Computed values

When tetragonal Ge<sub>2</sub>Nb<sub>3</sub> (P4/mbm) is calculated with DFT-r2SCAN, the cell volume per atom is 16.7 Å³ per atom. When half-Heusler MgPtSb (F-43m) is calculated with DFT-r2SCAN, the spin polarization P of the electric current (P < 0 for minority spin) is 0.00 %, the minimum directional plasma frequency is 6.35 eV, the max. eigenvalue of the ω<sub>p</sub> tensor is 6.35 eV, the ρ<sub>0λ</sub> is 11.4 10⁻¹⁶ Ω m², the resistivity × electron MFP, best axis is 11.4 10⁻¹⁶ Ω m² and the resistivity times electron mean free path along the axis where the product is largest is 11.4 10⁻¹⁶ Ω m². We ran Boltzmann equation in r²SCAN on monoclinic Al<sub>4</sub>Gd<sub>3</sub>O<sub>12</sub>Sm (Pm) (remark: without scattering by spins) and found that its lattice thermal conductivity anisotropy κ<sub>max</sub>/κ<sub>min</sub> at 300 K (r2SCAN) is 1.19, its lowest directional κ<sub>L</sub> at 300 K (r2SCAN) is 8.81 W/m·K and its κ<sub>l</sub>,avg (300 K, phonon BTE, r2SCAN) is 9.59 W/m·K. We ran DFT-HSE06 on tetragonal AlCaLaO<sub>4</sub> (I4mm) and found that its lattice thermal conductivity κ<sub>a</sub> at 300 K (Boltzmann transport, HSE06 hybrid functional) is 7.20 W/m·K, its BTE-calculated LTC along the b axis at 300 K using HSE06 is 7.20 W/m·K, its c-axis lattice thermal conductivity at 300 K from the Boltzmann transport equation with HSE06 is 4.76 W/m·K, its phonon mean free path at which the normalized cumulative κ<sub>L</sub> reaches 0.5 (BTE with HSE06, T = 300 K) is 20.6 nm, its average isotopically pure lattice thermal conductivity at 300 K (BTE, HSE06) is 6.40 W/m·K and its four-phonon scattering rate normalized to the total rate for heat-carrying phonons at 300 K (BTE at the HSE06 level) is 12.7 %. We ran Boltzmann equation in r²SCAN on monoclinic Ge<sub>2</sub>Mg<sub>2</sub>PSb<sub>3</sub> (C2) and found that its off-diagonal share of κ<sub>lat</sub> at 300 K with the r2SCAN meta-GGA is 0.65 %, its r2SCAN Boltzmann-transport lattice thermal conductivity anisotropy (highest/lowest direction) at 300 K is 1.13, its smallest eigenvalue of the κ<sub>L</sub> tensor at 300 K (r2SCAN-BTE) is 7.40 W/m·K, its mean relative phonon linewidth at 300 K (r2SCAN) is 1.0 % and its κ<sub>l</sub>,avg (300 K, phonon BTE, r2SCAN) is 8.02 W/m·K. When K2CdSnO4 (C2) is calculated with DFT-r2SCAN, the net magnetic moment μ is 0.00 μB per atom. We ran HSE06+D3 on HfSe5 (Cmcm) and found that its four-phonon scattering rate normalized to the total rate for heat-carrying phonons at 300 K (BTE at the HSE06 level) is 9.8 %, its phonon mean free path at which the normalized cumulative κ<sub>L</sub> reaches 0.5 (BTE with HSE06, T = 300 K) is 16.4 nm and its bulk-normalised phonon thermal conductivity κ<sub>ph</sub>/κ<sub>ph</sub>,bulk at grain size d = 50 nm and T = 300 K (HSE06) is 69.8 %. When orthorhombic Ca<sub>2</sub>O<sub>4</sub>Ti (Pbca) is calculated with HSE06, of the electrons alone, at long wavelengths, the birefringence magnitude is 0.037 and the optical refractive index is 2.042. When trigonal GaGeO<sub>3</sub> (P-31m) is calculated with DFT-HSE06, the optical permittivity ε<sub>opt</sub> is 3.53, the frequency of the lowest-lying optic mode at the zone centre is 143 1/cm and the maximum phonon frequency ω<sub>max</sub> at Γ (with NAC) is 811 1/cm. When Ca2RhAl3 (P63/mmc) is calculated with DFT-r2SCAN, the net magnetic moment μ is 0.00 μB per atom. When antiperovskite CNi<sub>3</sub>Zn is calculated with DFT-PBEsol, the net magnetic moment μ is 0.00 μB per atom. When langasite-type Ba<sub>3</sub>Ga<sub>3</sub>O<sub>14</sub>Si<sub>2</sub>Ta is calculated with DFT-r2SCAN, the net magnetic moment μ is 0.00 μB per atom. We ran G0W0 with spin-orbit coupling on YTa3O9 (P21/m) and found that its calculated VBM–CBM gap is 4.32 eV. We ran DFT-r2SCAN on SrNb5Se8 (C2/m) and found that its bulk modulus K is 85 GPa. When hexagonal C<sub>2</sub>SiTi<sub>4</sub> (P6<sub>3</sub>/mmc) is calculated with DFT-r2SCAN, the cell volume per atom is 13.0 Å³ per atom. When orthorhombic As<sub>2</sub>Ga<sub>2</sub>Rb<sub>3</sub> (Immm) (wavelength: 1550, thickness: 10) is calculated with DFT-r2SCAN, the smallest eigenvalue of the plasma frequency tensor is 0.17 eV, the plasma frequency anisotropy ω<sub>p</sub>,mid/ω<sub>p</sub>,max along the principal axes is 0.66, the transparency bandwidth above the lowest plasmon energy is 1.05 eV, the reflectance at 1550 nm is 16 %, the plasmonic quality factor −ε<sub>1</sub>/ε<sub>2</sub> at 1550 nm is 0.00 and the L* is 60.